{"compound": "NiFe", "space_group": "C2/m, No. 12", "system": "(100) biaxial strain, ε = +0.75%", "method": "PBEsol", "density of states within about 0.2 eV of the Fermi level [states/eV per atom]": 0.869, "mean Fermi velocity [10⁵ m/s]": 3.039, "spin polarisation near the Fermi level [%]": -61.74, "largest spin moment on one atom [μB]": 2.670, "lab value": "unstrained Fe0.5Ni0.5 (alloy, Fm-3m): ordered moment = 2.6 μB (for Fe, neutron diffraction and magnetometry)"}
{"compound": "ordered Si0.5Sn0.5", "space_group": "I-4m2, No. 119", "method": "PBE", "density of states within about 0.2 eV of the Fermi level [states/eV per atom]": 0.418, "mean Fermi velocity [10⁵ m/s]": 12.23}
{"compound": "KCoMnAs2", "space_group": "I-4m2, No. 119", "method": "PBE", "remark": "doubtful: it includes the strain energy of another functional's geometry", "energy of formation [eV/atom]": -0.4}
{"compound": "BiSbSTe2", "space_group": "R3m, No. 160", "system": "(0001) plane strained biaxially by +2%, remaining dimensions unchanged", "method": "PET-MAD-S 1.6+D3(BJ) (machine-learned potential)", "energy relative to the unstrained cell [meV/atom]": 7.303, "mean in-plane stress, positive in tension [GPa]": 1.812}
{"compound": "Sc4InN5", "space_group": "R-3m", "system": "+0.8% biaxial strain in the (0001) plane", "method": "PBEsol", "volume [Å³/atom]": 12}
{"compound": "TaNbC", "space_group": "P3m1, No. 156", "system": "(0001) biaxial strain, ε = -1.5%", "method": "PBE", "density of states within about 0.2 eV of the Fermi level [states/eV per atom]": 0.278}
{"compound": "MgZrBi2", "space_group": "R-3m, No. 166", "system": "-0.5% axial strain in the [0001] direction", "method": "PBEsol", "volume [Å³/atom]": 27}
{"compound": "La3Ti2N3O4", "space_group": "I-4m2, No. 119", "method": "r²SCAN+D3(BJ)", "hole mass (harmonic mean over directions) [m_e]": 0.627}